Within LDA, Co1 Cu1 in Pm-3m (10 GPa) is found to have a density of states within about 0.2 eV of the Fermi energy of 0.784 states/eV per atom, a ⟨vF⟩ of 3.471 10⁵ m/s, a DOS spin polarization near EF of -72.94 % and a largest atomic spin magnetic moment of 1.325 μB.

HfTiMo2Si4 in Pm was studied in PBEsol, where its density of states within about 0.2 eV of the Fermi energy equals 0.679 states/eV per atom.

Within LDA, Ca2HgSb in Fm-3m is found to have a density of states within about 0.2 eV of the Fermi energy of 0.699 states/eV per atom, a ⟨vF⟩ of 5.761 10⁵ m/s, a GH of 16.83 GPa, a modulus of elasticity (Hill average) of 45.55 GPa, a stiffness matrix element C11 of 60.37 GPa and a stiffness matrix element C12 of 47.30 GPa.

Within PBEsol, ordered BaHf0.5Ti0.5Se3 in P-3m1 is found to have a density of states within about 0.2 eV of the Fermi energy of 0.291 states/eV per atom.

Within PBEsol, Co4InTl in P-6m2 is found to have a density of states within about 0.2 eV of the Fermi energy of 1.792 states/eV per atom, a DOS spin polarization near EF of -68.18 % and a largest atomic spin magnetic moment of 1.443 μB.

antifluorite dimagnesium stannide in Fm-3m (1 GPa) was studied in PW91, where its density of states within about 0.2 eV of the Fermi energy equals 0.075 states/eV per atom.

Within PBE+D4, AuO2 (gold dioxide) in Cmcm (uniaxially strained by -0.8% along [100]) is found to have a density of states within about 0.2 eV of the Fermi energy of 0.772 states/eV per atom.

Pt3 Se5 Te1 in P3m1 (under biaxial strain of +2.4% in the (0001) plane, other dimensions fixed) was studied in r2SCAN+D3(BJ), where its density of states within about 0.2 eV of the Fermi energy equals 0.299 states/eV per atom, its strain energy equals 17.35 meV atom⁻¹ and its avg. in-plane stress (+ = tension) equals 5.142 GPa.

Within r²SCAN, Gd1 Y1 in R-3m (remark: not the ground state) is found to have a density of states within about 0.2 eV of the Fermi energy of 1.147 states/eV per atom, a ⟨vF⟩ of 3.335 10⁵ m/s, a DOS spin polarization near EF of 37.89 % and a largest atomic spin magnetic moment of 7.233 μB.

C3 Si3 Sn2 Zr2 in R3m was studied in TPSS, where its density of states within about 0.2 eV of the Fermi energy equals 0.422 states/eV per atom.

An atomically thin sheet of S1 Se5 Ti3 was studied in revPBE, where its density of states within about 0.2 eV of the Fermi energy equals 0.248 states/eV per atom.

Cd2 Eu1 Sb2 in P-3m1 (6 GPa) was studied in r²SCAN (remark: doubtful), where its density of states within about 0.2 eV of the Fermi energy equals 0.118 states/eV per atom and its DOS spin polarization near EF equals 81.18 %.

C2 Si1 W1 in P63mc (uniaxially strained by -3% along [11-20]) was studied in PBE, where its density of states within about 0.2 eV of the Fermi energy equals 0.373 states/eV per atom, its strain energy equals 12.45 meV atom⁻¹ and its uniaxial stress σ (positive in tension) equals -10.82 GPa.

Within PBEsol, Bi1 Sn1 in P63/mmc is found to have a density of states within about 0.2 eV of the Fermi energy of 0.538 states/eV per atom.

PbSi2CGe2 in Imm2 was studied in SCAN, where its density of states within about 0.2 eV of the Fermi energy equals 0.020 states/eV per atom.

Within PBE, VO2 (vanadium(IV) oxide) in I41/amd is found to have a density of states within about 0.2 eV of the Fermi energy of 0.632 states/eV per atom, a DOS spin polarization near EF of 97.62 % and a largest atomic spin magnetic moment of 1.070 μB.